DFT results

TASK gives an O vacancy near the interface of orthorhombic Hf0.5Zr0.5O2(100) on amorphous Al2O3 (2.1 Å into the orthorhombic Hf0.5Zr0.5O2 from interface 1, at a site bonded to 2 Hf + 1 Zr) (remark: one site in one model; shallow levels aren't counted) a most stable charge state for E$_{F}$ at the valence band maximum of orthorhombic Hf$_{0.5}$Zr$_{0.5}$O$_{2}$ of 2 e and an equilibrium defect charge state for E$_{F}$ at the orthorhombic Hf$_{0.5}$Zr$_{0.5}$O$_{2}$ CBM of -2 e.